DFT results

Task: estimate the GGA-PBEsol result for ZrN in P63/mmc, #194 (-1.5% biaxial strain in the (0001) plane) (remark: doubtful).
Answer: average electron speed at the Fermi level 4.919 10⁵ m/s

Q: What does GGA-PBE give for NiAg in Cmmm, #65?
A: The average electron speed at the Fermi level is 3.116 10⁵ m/s and the largest atomic spin magnetic moment is 0.343 μB.

Q: What does GGA-PBE give for SbSe3 in P4/mmm (+3.6% shear strain between [001] and [100]) (remark: doubtful)?
A: The average electron speed at the Fermi level is 10.49 10⁵ m/s.

Task: estimate the LDA (VWN) result for Hf2PtCu in P4/mmm.
Answer: average electron speed at the Fermi level 3.491 10⁵ m/s

Task: estimate the GGA-PBE result for PbNbCSn in P3m1, #156 (on the lattice of PbTiCSn) (remark: doubtful).
Answer: average electron speed at the Fermi level 3.382 10⁵ m/s

Task: estimate the SCAN result for L12 Ni3Ge in Pm-3m, #221 (at 4 GPa).
Answer: average electron speed at the Fermi level 1.703 10⁵ m/s

Task: estimate the PBEsol+SOC result for rhombohedral AgSbTe2 (remark: doubtful).
Answer: average electron speed at the Fermi level 6.318 10⁵ m/s

Q: What does DFT-LDA give for Ga3Li in Pm-3m, #221 (remark: doubtful)?
A: The average electron speed at the Fermi level is 12.69 10⁵ m/s.